Compound; System; Functional; Remark; ΔEr (each adsorbed species calculated separately) [eV]
reaction of adsorbed N2H4 with adsorbed O to give adsorbed NH2NH and adsorbed OH on Ru(0001) pre-covered with 9.8 O atoms per nm²; simulation cell of 1.02 nm² in the surface plane; r2SCAN+rVV10//rev-vdW-DF2; not checked against measurements; -0.24